Simulation summary

| compound | case | functional | remark | result |
|---|---|---|---|---|
| pair of neutral Ru and I atoms in vacuum | lowest potential curve found, separated-atom asymptote set to zero | scalar-relativistic r2SCAN | not checked against measurements | interaction energy (2.4 Å apart) -2.864 eV |
| pair of neutral H and N atoms in vacuum | lowest potential curve found, separated-atom asymptote set to zero | scalar-relativistic r2SCAN | not checked against measurements | interaction energy (0.6 Å apart) 7.458 eV; interaction energy (0.7 Å apart) 1.270 eV; interaction energy (0.8 Å apart) -1.783 eV; interaction energy (0.9 Å apart) -3.157 eV |
| pair of neutral Ne and Rb atoms in vacuum | lowest potential curve found, separated-atom asymptote set to zero | scalar-relativistic LDA | not checked against measurements | interaction energy (0.2 Å apart) 7126.9 eV; interaction energy (0.25 Å apart) 4498.6 eV; interaction energy (0.3 Å apart) 2953.2 eV; interaction energy (0.35 Å apart) 2010.4 eV; interaction energy (0.4 Å apart) 1418.1 eV; interaction energy (0.45 Å apart) 1034.5 eV |
| pair of neutral Cs and La atoms in vacuum | lowest potential curve found, separated-atom asymptote set to zero | scalar-relativistic ωB97M-V | not checked against measurements | interaction energy (0.8 Å apart) 805.8 eV; interaction energy (0.9 Å apart) 519.9 eV; interaction energy (1 Å apart) 347.7 eV; interaction energy (1.1 Å apart) 242.0 eV; interaction energy (1.2 Å apart) 172.9 eV; interaction energy (1.3 Å apart) 125.2 eV |
| pair of neutral H and Bi atoms in vacuum | lowest potential curve found, separated-atom asymptote set to zero | scalar-relativistic CCSD(T) | not checked against measurements | interaction energy (0.07 Å apart) 8885.3 eV; interaction energy (0.1 Å apart) 5054.0 eV; interaction energy (0.125 Å apart) 3443.8 eV; interaction energy (0.15 Å apart) 2451.6 eV; interaction energy (0.2 Å apart) 1368.8 eV; interaction energy (0.25 Å apart) 850.8 eV |
| pair of neutral F and Ba atoms in vacuum | lowest potential curve found, separated-atom asymptote set to zero | scalar-relativistic PBE0 | not checked against measurements | interaction energy (0.5 Å apart) 957.6 eV; interaction energy (0.6 Å apart) 553.6 eV; interaction energy (0.7 Å apart) 341.3 eV; interaction energy (0.8 Å apart) 208.6 eV; interaction energy (0.9 Å apart) 124.0 eV; interaction energy (1 Å apart) 72.85 eV |
| pair of neutral Ne and Ca atoms in vacuum | lowest potential curve found, separated-atom asymptote set to zero | scalar-relativistic ωB97M-V | not checked against measurements | interaction energy (2.6 Å apart) 0.241 eV; interaction energy (2.8 Å apart) 0.163 eV; interaction energy (3 Å apart) 0.105 eV; interaction energy (3.25 Å apart) 0.055 eV; interaction energy (3.5 Å apart) 0.024 eV |
| pair of neutral Cs and W atoms in vacuum | lowest potential curve found, separated-atom asymptote set to zero | scalar-relativistic PBE0 | not checked against measurements; lacks spin-orbit coupling, which matters here | interaction energy (2 Å apart) 5.526 eV; interaction energy (2.2 Å apart) 2.163 eV; interaction energy (2.4 Å apart) 0.607 eV; interaction energy (2.6 Å apart) -0.214 eV; interaction energy (2.8 Å apart) -0.687 eV |
| pair of neutral Cr and Fe atoms in vacuum | lowest potential curve found, separated-atom asymptote set to zero | scalar-relativistic CCSD(T) | not checked against measurements | interaction energy (0.6 Å apart) 537.1 eV; interaction energy (0.7 Å apart) 285.6 eV; interaction energy (0.8 Å apart) 160.9 eV; interaction energy (0.9 Å apart) 92.87 eV; interaction energy (1 Å apart) 53.14 eV; interaction energy (1.8 Å apart) 0.612 eV |
| pair of neutral Cu and Kr atoms in vacuum | lowest potential curve found, separated-atom asymptote set to zero | scalar-relativistic r2SCAN | not checked against measurements | interaction energy (0.25 Å apart) 10610.5 eV; interaction energy (0.3 Å apart) 6968.1 eV; interaction energy (0.35 Å apart) 4607.8 eV; interaction energy (0.4 Å apart) 3187.2 eV; interaction energy (0.45 Å apart) 2291.1 eV; interaction energy (0.5 Å apart) 1671.6 eV |
| an isolated pair of neutral Al and P atoms | lowest electronic state found, relative to the separate atoms | scalar-relativistic CCSD(T) | not checked against measurements | interaction energy (0.9 Å apart) 75.86 eV; interaction energy (1 Å apart) 51.53 eV; interaction energy (1.1 Å apart) 35.48 eV; interaction energy (1.2 Å apart) 24.20 eV; interaction energy (1.3 Å apart) 15.97 eV; interaction energy (1.4 Å apart) 9.945 eV |
| pair of neutral N and Pb atoms in vacuum | lowest potential curve found, separated-atom asymptote set to zero | scalar-relativistic CCSD(T) | not checked against measurements | interaction energy (0.3 Å apart) 3671.0 eV; interaction energy (0.35 Å apart) 2479.3 eV; interaction energy (0.4 Å apart) 1740.2 eV; interaction energy (0.45 Å apart) 1258.2 eV; interaction energy (0.5 Å apart) 927.0 eV; interaction energy (0.6 Å apart) 520.0 eV |
| an isolated pair of neutral Li and Fe atoms | lowest electronic state found, relative to the separate atoms | scalar-relativistic CCSD(T) | not checked against measurements | interaction energy (0.07 Å apart) 9739.8 eV; interaction energy (0.1 Å apart) 5734.7 eV; interaction energy (0.125 Å apart) 4028.1 eV; interaction energy (0.15 Å apart) 2969.4 eV; interaction energy (0.2 Å apart) 1745.0 eV; interaction energy (0.25 Å apart) 1086.1 eV |
| an isolated pair of neutral B and W atoms | lowest electronic state found, relative to the separate atoms | scalar-relativistic LDA | not checked against measurements | interaction energy (0.45 Å apart) 786.8 eV; interaction energy (0.5 Å apart) 572.0 eV; interaction energy (0.6 Å apart) 319.1 eV |
| pair of neutral Na and Ru atoms in vacuum | lowest potential curve found, separated-atom asymptote set to zero | scalar-relativistic r2SCAN | not checked against measurements | interaction energy (1.1 Å apart) 53.62 eV; interaction energy (1.2 Å apart) 34.76 eV; interaction energy (1.3 Å apart) 22.16 eV; interaction energy (1.4 Å apart) 14.26 eV; interaction energy (1.5 Å apart) 9.360 eV; interaction energy (1.6 Å apart) 6.299 eV |
| an isolated pair of neutral Ne and Ge atoms | lowest electronic state found, relative to the separate atoms | scalar-relativistic MP2 | not checked against measurements | interaction energy (0.15 Å apart) 10680.4 eV; interaction energy (0.2 Å apart) 6136.2 eV; interaction energy (0.25 Å apart) 3933.3 eV; interaction energy (0.3 Å apart) 2587.2 eV; interaction energy (0.35 Å apart) 1749.3 eV; interaction energy (0.4 Å apart) 1220.9 eV |
| pair of neutral He and Pt atoms in vacuum | lowest potential curve found, separated-atom asymptote set to zero | scalar-relativistic r2SCAN | not checked against measurements | interaction energy (0.1 Å apart) 9526.5 eV; interaction energy (0.125 Å apart) 6493.2 eV; interaction energy (0.15 Å apart) 4621.5 eV; interaction energy (0.2 Å apart) 2554.7 eV; interaction energy (0.25 Å apart) 1558.2 eV; interaction energy (0.3 Å apart) 1022.8 eV |
| pair of neutral P and V atoms in vacuum | lowest potential curve found, separated-atom asymptote set to zero | scalar-relativistic ωB97M-V | not checked against measurements | interaction energy (1.6 Å apart) 1.684 eV; interaction energy (1.8 Å apart) -1.412 eV; interaction energy (2 Å apart) -2.364 eV |
| an isolated pair of neutral Li and Sc atoms | lowest electronic state found, relative to the separate atoms | scalar-relativistic ωB97M-V | not checked against measurements | interaction energy (0.07 Å apart) 8113.4 eV; interaction energy (0.1 Å apart) 4819.7 eV; interaction energy (0.125 Å apart) 3405.3 eV; interaction energy (0.15 Å apart) 2535.3 eV; interaction energy (0.2 Å apart) 1548.0 eV; interaction energy (0.25 Å apart) 1010.3 eV |
| an isolated pair of neutral Nb and Ba atoms | lowest electronic state found, relative to the separate atoms | scalar-relativistic MP2 | not checked against measurements | interaction energy (0.35 Å apart) 8664.6 eV; interaction energy (0.4 Å apart) 5965.0 eV; interaction energy (0.45 Å apart) 4296.9 eV; interaction energy (0.5 Å apart) 3192.2 eV; interaction energy (0.6 Å apart) 1828.7 eV; interaction energy (0.7 Å apart) 1061.4 eV |
| pair of neutral Ga and As atoms in vacuum | lowest potential curve found, separated-atom asymptote set to zero | scalar-relativistic Hartree-Fock | not checked against measurements | interaction energy (0.6 Å apart) 902.5 eV; interaction energy (0.7 Å apart) 532.6 eV; interaction energy (0.8 Å apart) 301.1 eV; interaction energy (0.9 Å apart) 174.3 eV; interaction energy (1 Å apart) 105.5 eV; interaction energy (1.1 Å apart) 66.37 eV |
| pair of neutral Cu and La atoms in vacuum | lowest potential curve found, separated-atom asymptote set to zero | scalar-relativistic r2SCAN | not checked against measurements | interaction energy (0.3 Å apart) 9718.1 eV; interaction energy (0.35 Å apart) 6536.9 eV; interaction energy (0.4 Å apart) 4560.5 eV; interaction energy (0.45 Å apart) 3192.2 eV; interaction energy (0.5 Å apart) 2282.4 eV; interaction energy (0.6 Å apart) 1256.4 eV |
| an isolated pair of neutral H and Co atoms | lowest electronic state found, relative to the separate atoms | scalar-relativistic r2SCAN | not checked against measurements; r2SCAN's free Co atom has a configuration that isn't the lowest in CCSD(T) | interaction energy (0.35 Å apart) 172.1 eV; interaction energy (0.4 Å apart) 118.0 eV; interaction energy (0.45 Å apart) 82.72 eV; interaction energy (0.5 Å apart) 59.22 eV; interaction energy (0.6 Å apart) 31.76 eV; interaction energy (0.7 Å apart) 17.52 eV |
| an isolated pair of neutral O and Cl atoms | lowest electronic state found, relative to the separate atoms | scalar-relativistic PBE0 | not checked against measurements | interaction energy (0.8 Å apart) 68.14 eV; interaction energy (0.9 Å apart) 35.47 eV; interaction energy (1 Å apart) 17.27 eV; interaction energy (1.1 Å apart) 7.228 eV; interaction energy (1.2 Å apart) 1.796 eV; interaction energy (1.3 Å apart) -1.021 eV |